First-principles data

CaSnO3 (calcium stannate) (space group No. 62) was studied in r²SCAN (remark: a coarse k-mesh leaves it low), where its electronic dielectric constant equals 3.9.
Within r²SCAN, CuAlTe2 (copper aluminum ditelluride) (space group No. 122) (remark: a coarse k-mesh leaves it low) is found to have an electronic dielectric constant of 8.2.
As measured, Ga0.5In0.5Sb (alloy, F-43m) has an electronic permittivity of 14.9 (polycrystal, 300 K, infrared reflectivity). Within HSE06, InGaSb2 (space group P-4m2) (remark: a coarse k-mesh leaves it low) is found to have an electronic dielectric constant of 12.5.
AgAlTe2 (space group I-42d) was studied in r²SCAN (remark: a coarse k-mesh leaves it low), where its electronic dielectric constant equals 7.3.
Within r²SCAN, Si3Ge (space group P-4m2) (remark: a coarse k-mesh leaves it low) is found to have an electronic dielectric constant of 11.9.
Within r²SCAN, SiC (silicon carbide) (space group P63mc (4H)) (remark: a coarse k-mesh leaves it low) is found to have an electronic dielectric constant of 6.6.
Experiment gives SnSe2 (P-3m1) an electronic permittivity of 9.4 (along c, infrared reflectivity). Within r²SCAN, SnSe2 (tin diselenide) (space group No. 164) (remark: a coarse k-mesh leaves it low) is found to have an electronic dielectric constant of 9.8.
SrSnO3 (strontium stannate) (space group No. 62) was studied in r²SCAN (remark: a coarse k-mesh leaves it low), where its electronic dielectric constant equals 4.0.